DFT results

DFT-PBE gives Ti substituting for Sn (8-fold site) in shandite-type Ni3Sn2S2 (R-3m) (1 in 8) a density of electronic states g(E) within roughly 0.4 eV on either side of the Fermi level of 0.569 states/eV per atom. DFT-PBE predicts that a neutral Hf-site vacancy (14-fold site) in Hf₆NiSb₂ (P31m) (supercell of 27 atoms) has a density of electronic states g(E) within roughly 0.4 eV on either side of the Fermi level of 0.736 states/eV per atom.